DFT results

C in place of Si at the Σ3 (112)[1-10] symmetric tilt boundary of CaF2-structure CoSi2, replacing silicon 0.6 Å from the grain-boundary plane, one solute atom for every 1.04 nm² by r2SCAN meta-GGA (remark: not checked against measurements) → ΔE_seg from a substitutional site in bulk CoSi2 (negative = attractive) -0.86 eV